Calculated properties

When rhombohedral GeInTe in #166 is calculated with rev-vdW-DF2, the net spin moment is 0.0 μB per atom.
When tetragonal O$_5$Sr$_4$Zn in #79 is calculated with DFT-r2SCAN, the net spin moment is 0.0 μB per atom.
We ran DFT-r2SCAN on tetragonal MgZn$_4$Zr$_3$ in #139 and found that its net spin moment is 0.0 μB per atom.
When Sb3TeI4Cl3 in P3m1 is calculated with vdW-DF3-opt2, the net spin moment is 0.0 μB per atom.